DFT results

| Compound | Case | Method | Remark | Result |
|---|---|---|---|---|
| SiMe3Cl adsorbed on fluorinated wurtzite ZnO(10-10), with 11.9 F per nm² | coverage 0.75 × 10¹⁴ cm⁻², molecular state | rev-vdW-DF2//r²SCAN+rVV10 | not checked against measurements; the surface is metastable, as it has a lower form; at best metastable, as a reacted form is lower in r2SCAN+rVV10; a bond of the surface opens | adsorption energy (negative if bound) -0.66 eV |
| HfCl4 adsorbed on low-cristobalite SiO2(101) with a surface NH2 density of 4.9 nm⁻² | coverage 0.61 × 10¹⁴ cm⁻², molecular state | RPA+rSE@PBEsol//r²SCAN+rVV10 | not checked against measurements; the surface is metastable, as it has a lower form | adsorption energy (negative if bound) -1.78 eV |
| GeCl4 on amorphous HfO2 with 6.7 OH/nm² | coverage 0.84 × 10¹⁴ cm⁻², molecular state | HSE06-D3//r²SCAN+rVV10 | not checked against measurements; one small patch, and a learned potential made the glass; at best metastable, as a reacted form is lower in r2SCAN+rVV10 | adsorption energy (negative if bound) -1.44 eV |
| GaCl3 on 1 ML fcc-site H preadsorbed on Ru(0001) | coverage 0.99 × 10¹⁴ cm⁻², molecular state | r²SCAN+rVV10 | not checked against measurements; counts from the monomer, though the vapour can be largely dimers | adsorption energy (negative if bound) -0.76 eV |
| atomic O adsorbed on Ge(111), with one Cl on each top Ge atom | coverage 0.80 per nm² | ωB97M-V//r²SCAN+rVV10 | not checked against measurements; a bond of the surface opens | adsorption energy (negative if bound) -4.34 eV; adsorption energy (against half a free O2 molecule) -1.66 eV |
| ZnEt2 adsorbed on bare AlN(10-10) | coverage 0.59 per nm², intact | r²SCAN+rVV10 | not checked against measurements; at best metastable, as a reacted form is lower in r2SCAN+rVV10 | adsorption energy (negative if bound) -2.35 eV |
| SiH3(OH) adsorbed on hydroxylated α-Al2O3(0001), with 15.3 bridging OH per nm² | coverage 0.73 per nm², intact | ωB97M-V//r²SCAN+rVV10 | not checked against measurements | adsorption energy (negative if bound) -0.79 eV |
| adsorbed TaF5 on β-Si3N4(0001) with surface densities of 6.0 nm⁻² NH2 and 6.0 nm⁻² NH | coverage 0.67 × 10¹⁴ cm⁻², molecular state | RPBE-D3//r²SCAN+rVV10 | not checked against measurements; counts from the monomer, though the vapour can be largely dimers | adsorption energy (negative if bound) -1.69 eV |
| O2/Ir(111) adsorption system | - | optB88-vdW//rev-vdW-DF2 | the same calculation in rev-vdW-DF2 missed its lab check | adsorption energy (negative if bound) -1.61 eV; formation energy (against H2O(g) and H2(g)) 3.16 eV |
| H2O adsorbed on fluorinated rutile GeO2(110), with 5.6 terminal F and 5.6 bridging F per nm² | coverage 0.93 per nm², intact | ωB97M-V//r²SCAN+rVV10 | not checked against measurements; depends on the slab's thickness | adsorption energy (negative if bound) -0.32 eV |
| aniline adsorbed on bare monoclinic ZrO2(-111) | coverage 0.75 × 10¹⁴ cm⁻², molecular state | r²SCAN+rVV10 | - | adsorption energy (negative if bound) -1.69 eV |
| RuO4 on clean anatase TiO2(101) | coverage 0.86 × 10¹⁴ cm⁻², molecular state | RPA@PBEsol//r²SCAN+rVV10 | not checked against measurements | adsorption energy (negative if bound) -0.62 eV |
| MeOH adsorbed on 4H-SiC(0001), with one OH on each top Si atom | coverage 1.02 × 10¹⁴ cm⁻², molecular state | RPBE-D3//r²SCAN+rVV10 | not checked against measurements; an idealized termination | adsorption energy (negative if bound) -0.38 eV |
| HBr adsorbed on Si(100)-(2×1), with one Cl on each dimer atom | coverage 0.85 per nm², intact | RPA@PBEsol//r²SCAN+rVV10 | not checked against measurements | adsorption energy (negative if bound) -0.12 eV |
| TiCl4 adsorbed on graphite(0001) | coverage 0.77 × 10¹⁴ cm⁻², molecular state | rev-vdW-DF2//r²SCAN+rVV10 | not checked against measurements | adsorption energy (negative if bound) -0.43 eV |
| N2 adsorption complex on clean Mo(110) | coverage 0.89 × 10¹⁴ cm⁻², molecular state | vdW-DF2 | the same calculation in r2SCAN+rVV10 missed its lab check | adsorption energy (negative if bound) -0.70 eV |
| NiCl2 adsorbed on Ni-terminated δ-Ni2Si(100) (axes b < a < c) | - | RPBE//rev-vdW-DF2 | the same calculation in rev-vdW-DF2 missed its lab check | adsorption energy (negative if bound) -2.74 eV; formation energy (against Ni(s), HCl(g) and H2(g)) -1.78 eV |
| MeOH adsorbed on Co(0001), with a full layer of H in fcc hollows | coverage 1.19 per nm², intact | r²SCAN+rVV10 | not checked against measurements | adsorption energy (negative if bound) -0.27 eV |
| (CH3)2NNH2 adsorbed on N/Ti-terminated TiN(100) | - | RPBE//rev-vdW-DF2 | the same calculation in rev-vdW-DF2 missed its lab check | adsorption energy (negative if bound) -0.02 eV; formation energy (against CH4(g), NH3(g) and H2(g)) 3.89 eV |
| CH3CHCHC(CH3)O on Al/Ir-terminated IrAl(110) | - | RPBE//rev-vdW-DF2 | the same calculation in rev-vdW-DF2 missed its lab check | adsorption energy (negative if bound) -0.39 eV; formation energy (against CH4(g), H2O(g) and H2(g)) 5.57 eV |
| Si(OEt)4 adsorbed on bare RuAl(110) | coverage 1.00 × 10¹⁴ cm⁻², molecular state | r²SCAN+rVV10 | this method missed its lab check; at best metastable, as a reacted form is lower in r2SCAN+rVV10 | adsorption energy (negative if bound) -2.06 eV |
| CH3OH on the (111) surface of rhodium precovered with 3.0 CH2CHCH2 species per nm² | A = 1.01 nm² | rev-vdW-DF2 | this method missed its lab check on clean surfaces | adsorption energy (negative if bound) -0.48 eV |
| HNMe2 adsorbed on fluorinated bixbyite Y2O3(111), with 3.1 bridging F per nm² | coverage 0.52 × 10¹⁴ cm⁻², molecular state | HSE06-D3//r²SCAN+rVV10 | not checked against measurements | adsorption energy (negative if bound) -1.35 eV |
| Si2Cl6 on Si-terminated TaSi2(10-12) | - | optB88-vdW//rev-vdW-DF2 | the same calculation in rev-vdW-DF2 missed its lab check | adsorption energy (negative if bound) -0.67 eV; formation energy (against HCl(g), SiH4(g) and H2(g)) -5.58 eV |